{"formula": "rhombohedral tantalum titanium carbide (TaTi4C5)", "sg": "R-3m, #166", "case": "uniaxial strain ε = -1.5% along [0001]", "xc": "PBEsol", "near-Fermi-level density of states (DOS, window half-width ≈ 0.2 eV) [states/eV per atom]": 0.217, "strain energy [meV per atom]": 3.329, "axial stress under uniaxial loading (tensile positive) [GPa]": -6.829}
{"formula": "cubic niobium(III) nitride", "xc": "rSCAN", "near-Fermi-level density of states (DOS, window half-width ≈ 0.2 eV) [states/eV per atom]": 0.444, "average vF [10⁵ m/s]": 8.782}
{"formula": "Mg5LaY4", "sg": "P4/mmm", "xc": "optB88-vdW", "near-Fermi-level density of states (DOS, window half-width ≈ 0.2 eV) [states/eV per atom]": 1.219}
{"formula": "cubic MnNiAlSn intermetallic", "sg": "F-43m, #216", "xc": "MS2", "near-Fermi-level density of states (DOS, window half-width ≈ 0.2 eV) [states/eV per atom]": 0.518, "average vF [10⁵ m/s]": 4.151, "spin polarisation in the vicinity of the Fermi level [%]": -15.69, "maximum local spin moment [μ_B]": 3.621}
{"formula": "TiFeCoNi", "sg": "P4mm", "case": "on the lattice of TiFeCoPt", "xc": "PBE", "near-Fermi-level density of states (DOS, window half-width ≈ 0.2 eV) [states/eV per atom]": 0.932, "average vF [10⁵ m/s]": 1.933, "spin polarisation in the vicinity of the Fermi level [%]": -64.75, "maximum local spin moment [μ_B]": 2.375}
{"formula": "rock-salt HfN", "sg": "Fm-3m", "case": "-2.4% biaxial strain in the (001) plane", "xc": "TPSS", "near-Fermi-level density of states (DOS, window half-width ≈ 0.2 eV) [states/eV per atom]": 0.286, "average vF [10⁵ m/s]": 11.22}
{"formula": "SnSeTe", "case": "two-dimensional structure, at the lattice parameters of MoSeTe", "xc": "optB88-vdW", "remark": "doubtful", "near-Fermi-level density of states (DOS, window half-width ≈ 0.2 eV) [states/eV per atom]": 0.596}
{"formula": "orthorhombic FeCoPd2 intermetallic", "sg": "Cmmm, #65", "xc": "LDA", "near-Fermi-level density of states (DOS, window half-width ≈ 0.2 eV) [states/eV per atom]": 1.044, "average vF [10⁵ m/s]": 2.696, "spin polarisation in the vicinity of the Fermi level [%]": -72.95, "maximum local spin moment [μ_B]": 2.972}
{"formula": "monoclinic zirconium titanium molybdenum silicide (ZrTiMoSi6)", "sg": "P2, #3", "xc": "PBE", "near-Fermi-level density of states (DOS, window half-width ≈ 0.2 eV) [states/eV per atom]": 0.268}
{"formula": "tetragonal tantalum niobium carbide (Ta4NbC5)", "sg": "I4/mmm, #139", "case": "at 4 gigapascals", "xc": "PBE", "near-Fermi-level density of states (DOS, window half-width ≈ 0.2 eV) [states/eV per atom]": 0.320}
{"formula": "WMoN2", "sg": "P3m1", "case": "-3% biaxial strain in the (10-10) plane", "xc": "PBE", "remark": "doubtful: the average over energy may be far from the value at the Fermi level itself, and can even change the other way", "near-Fermi-level density of states (DOS, window half-width ≈ 0.2 eV) [states/eV per atom]": 0.661}
{"formula": "cubic tin germanide (Sn7Ge)", "sg": "P-43m, #215", "case": "(110)-plane biaxial strain: +0.75%", "xc": "PBE", "near-Fermi-level density of states (DOS, window half-width ≈ 0.2 eV) [states/eV per atom]": 0.099, "strain energy [meV per atom]": 0.921, "mean in-plane stress (negative in compression) [GPa]": 0.564}
{"formula": "Sn5C3", "sg": "P-43m", "xc": "LDA", "near-Fermi-level density of states (DOS, window half-width ≈ 0.2 eV) [states/eV per atom]": 0.230}
{"formula": "hexagonal zinc telluride", "sg": "P63/mmc, #194", "case": "at the lattice parameters of MnTe", "xc": "PBEsol", "near-Fermi-level density of states (DOS, window half-width ≈ 0.2 eV) [states/eV per atom]": 0.283, "average vF [10⁵ m/s]": 5.075}
{"formula": "Ta6NiZn", "sg": "Pm-3", "xc": "PBE", "near-Fermi-level density of states (DOS, window half-width ≈ 0.2 eV) [states/eV per atom]": 1.407}
{"formula": "InBiOTe", "sg": "P4/nmm", "xc": "revTPSS", "near-Fermi-level density of states (DOS, window half-width ≈ 0.2 eV) [states/eV per atom]": 0.392}
{"formula": "Sn2HfTe4Se2", "case": "sheet, on the lattice of Sn2GeTe4Se2", "xc": "PBEsol", "near-Fermi-level density of states (DOS, window half-width ≈ 0.2 eV) [states/eV per atom]": 0.252}
{"formula": "trigonal Bi2SbTe3", "sg": "P-3m1, #164", "case": "(0001)-plane biaxial strain: -2.4%", "xc": "PBEsol", "remark": "doubtful", "near-Fermi-level density of states (DOS, window half-width ≈ 0.2 eV) [states/eV per atom]": 0.655}
{"formula": "tetragonal strontium lead ruthenium oxide (SrPbRu2O6)", "sg": "I-42m, #121", "xc": "r²SCAN", "near-Fermi-level density of states (DOS, window half-width ≈ 0.2 eV) [states/eV per atom]": 0.286, "spin polarisation in the vicinity of the Fermi level [%]": -74.28, "maximum local spin moment [μ_B]": 1.388}
{"formula": "rhombohedral CrTiCN", "sg": "R3m, #160", "case": "(0001)-plane biaxial strain: -2%", "xc": "PBEsol", "remark": "not the ground state", "near-Fermi-level density of states (DOS, window half-width ≈ 0.2 eV) [states/eV per atom]": 0.717, "average vF [10⁵ m/s]": 2.137, "spin polarisation in the vicinity of the Fermi level [%]": 42.25, "maximum local spin moment [μ_B]": 0.867, "strain energy [meV per atom]": 8.967, "mean in-plane stress (negative in compression) [GPa]": -8.871}
{"formula": "hexagonal tantalum tin telluride (TaSnTe4)", "sg": "P-6m2, #187", "xc": "rev-vdW-DF2", "near-Fermi-level density of states (DOS, window half-width ≈ 0.2 eV) [states/eV per atom]": 0.840}
{"formula": "hexagonal TiReS2Te2", "sg": "P-6m2, #187", "xc": "LDA", "near-Fermi-level density of states (DOS, window half-width ≈ 0.2 eV) [states/eV per atom]": 0.777, "spin polarisation in the vicinity of the Fermi level [%]": 10.65, "maximum local spin moment [μ_B]": 0.351}
{"formula": "orthorhombic tantalum niobium phosphide (TaNb2P3)", "sg": "Immm, #71", "xc": "PBE", "near-Fermi-level density of states (DOS, window half-width ≈ 0.2 eV) [states/eV per atom]": 0.681}
{"formula": "bcc platinum", "xc": "TPSS", "near-Fermi-level density of states (DOS, window half-width ≈ 0.2 eV) [states/eV per atom]": 0.950, "average vF [10⁵ m/s]": 6.959}